Calculated properties

1. HCoOCl [P6$_3$mc], ↑↓↑↓ spin order: MN15-L magnetization M 0.00 μB per atom
2. MnTiTe$_4$ [P$\bar{3}$m1]: rev-vdW-DF2+SOC magnetization M 0.44 μB per atom